With HSE06 on r²SCAN geometries, we obtain for an O atom (bonded to 3 In and 1 Zn; 3.63 Å from the defect) at interstitial H (charge +1; as a hydroxyl; nearest metals Ga at 2.5 Å, In at 2.5 Å, Ga at 2.8 Å, Zn at 2.9 Å and In at 2.9 Å) in a-InGaZnO (In:Ga:Zn = 2:1:3) (remark: such values missed their lab check; a learned potential made the glass) a ¹⁷O quadrupolar coupling constant C_Q of 4.44 MHz.
With RPBE ΔSCF on r²SCAN+rVV10 geometries, we obtain for an N atom (in C2H5N; bonded to 2 C, and to 3 Ta of the surface) of reacted SiMe2(NMe2)2 (split into C4H12NSi (on Ta), C2H5N (on Ta) and H (on Ta)) on clean Ta(110) (coverage 0.81 per nm²) (remark: its lab check passed, but had no case like this; other products may be lower) a N 1s core-level binding energy relative to EF (calibrated against one experimental peak) of 398.63 eV.
Calculations on an O atom (bonded to 2 Ga and 1 Zn; 2.73 Å from the defect) at an O vacancy (charge 0; the missing O was bonded to 2 Ga and 1 Zn; nearest metals Zn at 1.6 Å, Ga at 1.7 Å, Ga at 1.7 Å, Ga at 3.2 Å and Ga at 3.7 Å) in amorphous Ga-Zn oxide (Ga:Zn = 5:1) with r²SCAN (remark: not checked against measurements; a learned potential made the glass; with the core hole its sign may differ) yield an initial-state ΔBE(O 1s) vs. the O mean in the defect-free film of -0.04 eV and a ΔEB(O 1s, initial state) with respect to the same site in the defect-free cell of 0.09 eV.
With rev-vdW-DF2, we obtain for the deposition of solid Mo from MoCl₅ vapor and 5/8 equiv of gaseous Si₂H₆ with 5/4 SiCl₄ and 15/8 H₂ as gaseous byproducts (remark: this method missed its lab check, putting depositions too far uphill) a reaction energy from total electronic energies of -3.35 eV, a free energy of reaction, ΔGr, at 200 °C and a partial pressure of 1 bar for each gas of -3.98 eV, a free energy of reaction, ΔGr, at 300 °C and a partial pressure of 1 bar for each gas of -4.10 eV and a free energy of reaction, ΔGr, at 400 °C and a partial pressure of 1 bar for each gas of -4.22 eV.
With r²SCAN ΔSCF on r²SCAN+rVV10 geometries, we obtain for a C atom (bonded to H, N and C; one of 2 alike) of intact adsorbed pyridine on fluorinated monoclinic HfO2(001), with 7.6 bridging F per nm² (coverage 0.95 per nm²) (remark: not checked against measurements; one of several forms of this termination; the surface is metastable, as it has a lower form) a shift in C 1s binding energy from C bonded to H, N and C in gaseous pyridine of 0.39 eV, an initial-state part of the C 1s shift (relative to C bonded to H, N and C in gaseous pyridine) of 1.56 eV and a final-state (screening) part of the C 1s shift (relative to C bonded to H, N and C in gaseous pyridine) of -1.17 eV.
With r²SCAN molecular dynamics, we obtain for one impact of a neutral 25 eV Br atom on structurally rearranged model of a-Si₃N₄ with F and NH species (incident along the normal, on a line that passes 1.77 Å from H 0.7 Å above the top and 1.30 Å from N at the top, slab at 0 K) (remark: one trajectory, not a mean; a learned potential made the glass) an energy of the most energetic N recoil in the target of 3.00 eV, an energy of the most energetic F recoil in the target of 0.85 eV and an energy of the most energetic H recoil in the target of 0.54 eV.
With HSE, we obtain for strontium substituting for gallium in monoclinic Ga₂O₃ (on the Ga site with 6 O neighbours at a mean 2.00 Å, net spin 2 μB at charge +1 and 1 μB at charge 0, in a metastable form at charge 0) (remark: the same atoms are lower as another defect; the carrier changes its orbital on the way; the host also self-traps holes; from an extrapolated curve; such barriers missed their lab check, and real ones can be far lower) a hole capture barrier Eb (classical, CCD, initial charge state q = 0) of 0.04 eV and a Marcus barrier height for hole trapping at the defect with charge 0 of 0.06 eV.
With r²SCAN molecular dynamics, we obtain for one impact of a neutral 50 eV Ar atom on bare (100) face of Si₀.₅Ge₀.₅ reconstructed into a p(2×2) pattern of tilted dimers (incident along the normal, aimed at a point 0.1 Å from the highest Si atom, on a line that passes 0.10 Å from Si 0.9 Å below the top and 1.97 Å from Ge 3.1 Å below the top, slab at 0 K, depths below the host's highest atom, negative above it) (remark: the slab is thin for this impact; one trajectory, not a mean) an instantaneous penetration depth of the projectile at 31.1 fs of 0.14 angstrom, an instantaneous penetration depth of the projectile at 55.5 fs of 0.35 angstrom, an instantaneous penetration depth of the projectile at 109.6 fs of -0.03 angstrom, an instantaneous penetration depth of the projectile at 160.9 fs of -0.70 angstrom, an instantaneous penetration depth of the projectile at 228.9 fs of -1.93 angstrom and an instantaneous penetration depth of the projectile at 288.9 fs of -3.20 angstrom.
Calculations on a pair made of arsenic on the gallium site and gallium on the arsenic site in AsGa (charge +1, spin 1/2, about Cs symmetry, nucleus: As with 3 As at 2.47 Å and 1 Ga at 2.52 Å, part of the defect, 2.52 Å from the atom with the most spin) with PBEsol on HSE06 geometries (remark: probably depends on the cell's size; sensitive to the k-mesh; the isotropic part lacks core polarization; in a test radical the isotropic part was over 25% off the all-electron value) yield a ⁷⁵As isotropic hfcc of -23.0 MHz and an axial component T of the As-75 hyperfine tensor (A∥ = a_iso + 2T) of 0.25 MHz.
With HSE, we obtain for an Al-vacancy defect near the interface of pseudomorphically strained Al₀.₅Ga₀.₅N on GaN(0001) (4.1 Å into the Al0.5Ga0.5N from interface 1, the Ga face, (0001), of GaN against Al0.5Ga0.5N, at a site bonded to 4 N, Fermi level at the VBM of GaN, against fcc Al) (remark: one site in one model; the defect moves or rebonds away from this site; a hybrid's energy for a metal is a doubtful reference; not checked against measurements) a formation energy (q = +2) of 8.17 eV.
With RPBE//rev-vdW-DF2, we obtain for Co(CO)₃(NO)_ad on the CoAl(110) facet terminated by both Al and Co and already bearing H adatoms at an areal density of 4.4 nm⁻² (0.91 nm² cell) (remark: the same calculation in rev-vdW-DF2 missed its lab check on clean surfaces; an adsorbed state may be short-lived) an adsorption energy relative to that on the clean surface (positive = destabilized) of -0.01 eV.
With rev-vdW-DF2, we obtain for the reaction Me-amd* → CH3CNCH3* + CH3N* on Co/Si-terminated CoSi2(110) (Me-amd: N,N'-dimethylacetamidinate) (remark: this method missed its lab check) an activation energy (Ea) relative to the adsorbed reactant state of 0.71 eV.
Calculations on the vapor-phase conversion of GeCl₄ and SiF₄ into GeCl₃F and SiClF₃ by exchange of ligands with transition-state theory with Eckart tunneling on PBE0-D3(BJ)//ωB97X-D3(BJ) (remark: not checked against measurements) yield a decadic logarithm of the reaction rate constant in cm³ per molecule per second at 100 °C in the high-pressure limit of -37.6, a decadic logarithm of the reaction rate constant in cm³ per molecule per second at 200 °C in the high-pressure limit of -32.6, a decadic logarithm of the reaction rate constant in cm³ per molecule per second at 300 °C in the high-pressure limit of -29.3 and a decadic logarithm of the reaction rate constant in cm³ per molecule per second at 400 °C in the high-pressure limit of -27.0.
With CCSD(T)//ωB97X-D3(BJ), we obtain for the gas-phase dissociative electron attachment e⁻ + TeCl(OSiMe3) → Te(OSiMe3)⁻ + Cl (remark: not checked against measurements) a thermochemical threshold Eth(0 K) of 0.63 eV.
Calculations on the reaction HI(g) → I(surface) + 1/2 H2(g) on initially clean Si(100)-p(2×2) with buckled dimers after adsorption of 8.5 I atoms per nm² (1.18 nm² cell) with r²SCAN+rVV10 (remark: this method missed its lab check on metals; a rebuilt layer, which a real surface needn't reach) yield an average reaction energy from zero to this coverage of -1.41 eV.
Calculations on trisilylamine adsorbed on hydroxylated wurtzite ZnO(0001), with 5.6 bridging OH per nm² (coverage 0.92 per nm², reacted: split into Si3NH8 (on O and Zn) and H (on Zn), 2 Si-H bonds opened and 1 Si-H bond formed) with RPBE-D3//r²SCAN+rVV10 (remark: not checked against measurements; the slab has an unscreened polarization field; other products may be lower) yield a reactive adsorption energy relative to the gas-phase molecule (negative = exothermic) of -2.53 eV.